Computed values

compound, case, method, remark, energy of formation from H₂(g) [eV], ΔE_ads relative to the clean surface (positive = weaker adsorption) [eV]
atomic H adsorbed on Si-terminated IrSi(011) (axes b < a < c) precovered with 8.9 I per nm², 1.57 nm² cell, r2SCAN+rVV10//rev-vdW-DF2, the same calculation in rev-vdW-DF2 missed its lab check on clean surfaces, -0.60, -0.07